## substrate-free Hf0.5Zr0.5O2 film 8 cation layers thick, cut parallel to the (011) plane of the monoclinic P21/c crystal, alternating Hf and Zr planes, 3 H2O adsorbed per 38 Å² cell on each surface
r2SCAN+rVV10 results
remark: not checked against measurements; sensitive to the arrangement of H
mean bond distance of OH bridging 3 cations on the side with the lower vacuum level: 2.30 angstrom
avg. Bader charge of 3-fold cation-coordinated OH on the slab face with lower E_vac: -0.71 e
average bond length d of H2O with 1 cation neighbor on the lower-vacuum-level side: 2.31 angstrom
average H2O Bader charge on the termination with the lower vacuum level (species bound to 1 cation): 0.00 e